Calculated properties

We ran r²SCAN+rVV10 with HSE06 band edges on P6_3/mmc LiO(10-10) with a Cmce LaOS(110) overlayer and found that its VBO (LaOS − LiO) is 1.79 eV and its CBO (LaOS − LiO) is -0.0612 eV.
When a vertical BN/HfSe2 heterostructure of monolayers is calculated with HSE06 with r²SCAN's spin-orbit shift, the calculated energy gap of HfSe2 is 1.13 eV and the calculated energy gap of BN is 5.65 eV.
We ran r²SCAN+rVV10 with HSE06 band edges on Pna2_1 CdP2(100) with a Fm-3m CaO(100) overlayer and found that its VBO (CaO − CdP2) is -1.08 eV and its CBO (CaO − CdP2) is 2.11 eV.
We ran r²SCAN on a film of BiCd on a-Al2O3 (remark: a learned potential made the glass) and found that its vacuum work function of the separated metal slab is 4.07 eV and its unrelaxed work of adhesion is 0.388 J m-2.
When I-42d MgGeAs2(001) on Pm-3m BaSnO3(100) is calculated with r²SCAN+rVV10 with HSE06 band edges, the VBO (MgGeAs2 − BaSnO3) is 2.74 eV and the CBO (MgGeAs2 − BaSnO3) is 1.66 eV.
We ran r²SCAN+rVV10 on an AgMg(110) coating on HfO2(001) (tetragonal zirconia type) and found that its interfacial separation is 1.99 angstrom.
When P4/nmm AgLaOS(001) with an I4_1/amd BaCu2O2(001) overlayer is calculated with r²SCAN+rVV10 with HSE06 band edges, the VBO (BaCu2O2 − AgLaOS) is 0.0305 eV and the CBO (BaCu2O2 − AgLaOS) is 0.221 eV.
We ran r²SCAN+rVV10 with HSE06 band edges on a Bi(0001) coating on SrO-terminated cubic perovskite-type SrTiO3(001) and found that its n-type Schottky barrier height is 2.18 eV.
When Fm-3m Ni(111) deposited on Fm-3m Li2O(111) is calculated with r²SCAN+rVV10, the minimum atom–atom distance between film and substrate is 2.57 angstrom and the potential step due to the interface dipole is 1.95 eV.
When a film of CoTa on a-HfO2 is calculated with r²SCAN (remark: a learned potential made the glass; this method failed a lab check: effective work function on HfO₂), the effective gate work function φ_m,eff is 3.90 eV.
When a vertical MoS2/Mo0.25W0.75Se2 heterostructure of monolayers is calculated with r²SCAN+rVV10 with HSE06 band edges, the CBO (MoS2 − Mo0.25W0.75Se2) is -0.537 eV.
When a vertical Mg(OH)2/WSi2N4 heterostructure of monolayers is calculated with HSE06 with r²SCAN's spin-orbit shift, the calculated energy gap of WSi2N4 is 2.73 eV and the calculated energy gap of Mg(OH)2 is 4.69 eV.